formula	space group	case	theory	remark	result
SiH3SiHSiH3 on Si-terminated C54 TiSi2(111) with 17.6 preadsorbed Ti atoms per nm²	-	1.36 nm² cell	r²SCAN+rVV10//rev-vdW-DF2	the same calculation in rev-vdW-DF2 missed its lab check on clean surfaces; may include the slab's own magnetism; an adsorbed state may be short-lived	formation energy with SiH4(g) and H2(g) as reference states -2.86 eV; shift in adsorption energy vs. the clean surface (positive if weaker) -2.19 eV
amorphous GaZnO_x (Ga/Zn = 1/2)	-	Zn atom (bonded to 4 O at 1.93 to 2.05 Å), defect-free, quenched sample 1	r²SCAN with semicore states	such values missed their lab check; a learned potential made the glass	⁶⁷Zn NMR quadrupolar coupling parameter C_Q 21.7 MHz
gas-phase dissociative ionization e⁻ + RuMeF → RuF + CH3⁺ + 2 e⁻	-	-	CCSD(T)//ωB97X-D3(BJ)	not checked against measurements	0 K thermochemical limit for the reaction 12.46 eV
amorphous InGaZnO4 (cooled at 270 K/ps)	-	O atom (bonded to 1 Ga and 2 Zn; 3.25 Å from the defect) at an O vacancy holding one H (charge -1; as H on metal; the missing O was bonded to 2 In and 2 Zn; nearest metals Zn at 1.9 Å, In at 2.0 Å, In at 2.5 Å, Zn at 2.8 Å and In at 3.5 Å)	DFT-r2SCAN	not checked against measurements; a learned potential made the glass; metals trap two of the electrons, and in HSE06 such forms are almost never as stable as charge +1; includes a lasting rearrangement of the glass; without the cell's charged background, about 0.2 eV higher per unit of positive charge; with the core hole its sign may differ	O 1s binding energy shift without final-state effects, relative to the O average in the defect-free film -0.67 eV; O 1s binding energy shift without final-state effects, relative to the same atom in the absence of the defect -0.12 eV
amorphous In-Ga-Zn oxide (In:Ga:Zn = 1:4:1)	-	O atom (bonded to 2 Ga and 1 Zn; to 3 Ga and 1 Zn without the defect; 3.44 Å from the defect) at interstitial H (charge -1; as a hydroxyl; nearest metals Ga at 2.4 Å, Ga at 2.5 Å, In at 2.6 Å, Ga at 2.7 Å and In at 2.9 Å)	HSE06 on r²SCAN geometries	such values missed their lab check; a learned potential made the glass; metals trap two of the electrons, and in HSE06 such forms are almost never as stable as charge +1; includes a lasting rearrangement of the glass	¹⁷O quadrupole coupling constant (C_Q) 5.48 MHz
Y-substituted polar orthorhombic ZrO2 with Y on 6.25% of cation sites and 1.56% of the O sites vacant to compensate it	-	clamped to the polar phase's (001) plane at +1% biaxial strain, in its own lowest orientation, one quasi-random Zr30Y2O63 cell	DFT-r2SCAN	not checked against measurements	energy relative to the polar orthorhombic Pca2_1 film -5.2 meV per formula unit
porous organosilica glass (SiCOH) with Me/Si = 2/3 (simulation cell: Si27C18O45H54)	-	reaction Si-O + H2 → Si-H + H-O of one molecule with one Si-O bond, mean over 3 typical bonds	r²SCAN+rVV10	this method missed its lab check on reaction energies; the glass is a bond-switching model	overall reaction energy from the free gas molecule and guest-free glass to the product (negative if downhill) 1.26 eV
β-Ga2O3	C2/m	interstitial O, in its lowest form at each charge	DFT-r2SCAN	not checked against measurements	Ω_rel for q = -2 with EF at the valence-band maximum 9.9 Å3; relaxation volume for q = -2, EF at the CBM -4.5 Å3; change in formation energy per unit tensile biaxial strain in the (001) plane for charge state -2 with the Fermi level at the valence band maximum -92 meV/%; strain sensitivity of the charged-state formation energy at the VBM, q = -2, uniaxial tensile stress along [100], signed per unit tensile strain 97 meV/%
amorphous ZrO2 sandwiched between two Pt(111) electrodes	-	Zr atom (bonded to 6 O at 2.00 to 2.27 Å; 3.9 Å into the amorphous ZrO2 from the electrode's outer plane) in a stack	r²SCAN ΔSCF	atoms' shifts narrowly missed their lab check; one small model of the interface; the oxide's binding energies are probably too high	Zr 3d binding energy relative to gas-phase ZrF4 (solid referenced to the Fermi level, gas to the vacuum level) -9.66 eV
amorphous Ni50Zr50 with one Ni atom replaced by Ir	-	mean over sites	DFT-r2SCAN	a learned potential made the glass	Bader effective charge of Ir, positive for electron loss -2.26 e; atoms-in-molecules (AIM) volume of Ir 25.9 Å3; on-site magnetic moment of Ir 0.0 μB; distance from Ir to its nearest neighbor 2.62 Å
monoclinic (P21/c) Hf0.5Zr0.5O2 with Ba on 3.12% of the cation sites and compensating vacancies on 1.56% of the O sites	-	clamped to the polar phase's (001) plane at -3% biaxial strain, in its own lowest orientation, one quasi-random Zr16Hf15BaO63 cell	DFT-PBEsol	not checked against measurements	shortest edge length of the pseudo-cubic unit cell 4.886 Å; intermediate pseudo-cubic cell parameter 5.104 Å; longest pseudocubic axis 5.409 Å
third intermediate in the aqueous cleavage of the Si-N bond of SiF3-N(SiH3)2 (a cluster model of silicon nitride) by H2SO4	-	3 further explicit waters, etchant at 1 mol/L, its parts already together, associative path; at this point: adduct	B3LYP-D4/C-PCM	-	length of the Si–N bond to the leaving group 1.967 Å; Si–O bond distance (new bond) 1.657 Å; angle subtended at the central atom by the added group and the leaving group 88 degrees